Formula & Space group & Case & Theory & Remark & Highest phonon wavenumber at q = 0 (without LO–TO splitting) [cm⁻¹] & measured \\
\hline
TaNbC2 & P-6m2 & +1.6% biaxial strain in the (0001) plane, other dimensions held & PET-OMat-S (machine-learned potential) & without LO-TO splitting & 641 & - \\
O3-ScNaO$_2$ & R$\bar{3}$m & - & PET-OMat-S (machine-learned potential) & without LO-TO splitting & 515 & - \\
GaInSe$_2$ & P6$_3$mc & - & PET-OMat-S+D3(BJ) (machine-learned potential) & without LO-TO splitting & 261 & - \\
TiSiC$_2$ & P3m1 & +0.5% [0001] uniaxial strain & PBEsol & without LO-TO splitting & 720 & - \\
Al$_2$Nb$_3$Ti$_3$C$_4$ & P3m1 & - & PET-MAD-S 1.6 (machine-learned potential) & without LO-TO splitting & 666 & - \\
Ni$_7$Co$_2$Fe$_3$ & Amm2 & - & MEAM (force field) & without LO-TO splitting & 306 & - \\
aluminium monoxycarbide (Al$_2$CO) & P$\bar{6}$m2 & - & SevenNet-0 (machine-learned potential) & without LO-TO splitting & 756 & - \\
SnGe & Fm-3m & - & PBE & without LO-TO splitting & 126 & - \\
scandium monogermanide (ScGe) & Fm$\bar{3}$m & - & PBE & without LO-TO splitting & 241 & - \\
B$_2$AlP$_2$As & P3m1 & +1.2% [0001] uniaxial strain & PBE+D3 & without LO-TO splitting & 738 & - \\
Ag$_6$SbBi & P$\bar{6}$m2 & - & PET-MAD-S 1.6 (machine-learned potential) & without LO-TO splitting & 141 & - \\
α-tungsten monocarbide & - & - & PBE & without LO-TO splitting & 601 & - \\
AgSrAs & P6$_3$/mmc & - & LDA & without LO-TO splitting & 192 & - \\
CrWP$_4$ & Cm & - & PBE & without LO-TO splitting & 522 & - \\
SnSi$_4$Ge$_5$ & Cm & - & PET-OMAD-S (machine-learned potential) & without LO-TO splitting & 393 & - \\
trigonal elemental selenium & - & - & rVV10 & without LO-TO splitting & 193 & highest zone-centre phonon = 237 cm⁻¹ (trigonal selenium, single crystal, A1, Raman) \\
TaTiSi2 & Cmmm & - & PBEsol & without LO-TO splitting & 381 & - \\
silver bismuth sulphide (AgBiS$_2$) & R$\bar{3}$m & +2.4% [11$\bar{2}$0] uniaxial strain & CHGNet 0.3.0+D3(BJ) (machine-learned potential) & without LO-TO splitting & 191 & - \\
indium(II) selenide (InSe) & Pnnm & - & PBEsol & without LO-TO splitting & 223 & InSe (γ (3R), R3m): highest zone-centre phonon = 225 cm⁻¹ (single crystal, A1 nonpolar mode, Raman scattering) \\
GaInNSb & Pmm2 & - & PET-OMat-S (machine-learned potential) & without LO-TO splitting & 526 & - \\
CdHgSTe & P$\bar{4}$m2 & - & r2SCAN & without LO-TO splitting & 246 & - \\
CuCdF$_3$ & P2/m & - & PET-MAD-S 1.6 (machine-learned potential) & without LO-TO splitting & 551 & - \\
ScAl2N3 & Immm & on the lattice of GaAl2N3 & PBEsol & without LO-TO splitting & 732 & - \\
B2 ScRu & Pm$\bar{3}$m & - & PET-OMAD-S (machine-learned potential) & without LO-TO splitting & 215 & - \\